Simulation summary

| Formula | System | Method | Remark | Most stable defect charge state with the Fermi energy at the amorphous In2O3 valence-band edge [e] | q(E_F = E_CBM), a-In2O3 [e] |
|---|---|---|---|---|---|
| O-deficient site (V_O) with added Cl close to the a-HfO2/a-In2O3 interface | depth in a-HfO2 = 2.0 Å, relative to interface 1 | HISS | one site in one model; shallow levels aren't counted; includes a wider rearrangement of the stack | 3 | 1 |